Ge1 Hg1 K2 Se4 (100) (I4̄2m, #121), slab thickness = 11.9 Å; HISS (remark: doubtful: it includes the strain energy of another functional's geometry); surface energy 0.20 J/m^2